{"formula": "cubic zinc(II) selenide", "case": "complex formed by Al replacing Zn and a H interstitial, trigonal C_3v center, charge q = 0", "xc": "PBEsol at r²SCAN's lattice", "length of the Al–H bond at the defect center in a supercell of 64 lattice sites with single-k-point sampling [angstrom]": 1.649}